Computed values

At the HSEsol level, WHgBa₂O₆ (R3̄) shows a computed least direct gap of 4.30 eV, a density of 8.61 g/cm³ and an energy above competing phases of 35 meV/atom. At the derived from G0W0 with the Bethe-Salpeter equation (from r2SCAN) level, Ba4O3(OH)2 (P-3m1) shows a computed mismatch between the optical gap and 2.1 eV of 1.65 eV. At the r2SCAN meta-GGA level, Ga₅PtNp (P4/mmm) shows a volume of 18.4 Å³/atom. At the r2SCAN meta-GGA level, Rb2O2 (Immm) shows an electronic permittivity by r2SCAN of 2.57.